HSE06+D3(BJ) run on PtSSe in R-3m, R-3m order with 25% unlike pairs finished: theoretical band gap = 0.7 eV
PBEsol run on Sn4STe3 in R3m finished: energy of formation = -0.3 eV/atom